DFT (r2SCAN) run on La3MgRh8 (R3m) finished: atomic volume = 18.1 Å3/atom
DFT (r2SCAN) run on SrCoIrB2 (I-4m2, No. 119) finished: stiffness coefficient c11 = 271 GPa, stiffness coefficient c12 = 89.4 GPa, stiffness coefficient c13 = 38.9 GPa, stiffness coefficient c33 = 145 GPa, stiffness coefficient c44 = 41.2 GPa, stiffness coefficient c66 = 132 GPa
DFT (r2SCAN) run on Mg8InAl2 (Imm2, No. 44) finished: imaginary part of the dielectric constant due to interband transitions at 3 eV = 6.7, imaginary part of the dielectric constant due to interband transitions at 5 eV = 1.1
DFT (r2SCAN) run on YCu2As2O4Se2 (C2/m) finished: ε1 at 633 nm = 12, ε2 at 633 nm = 3.4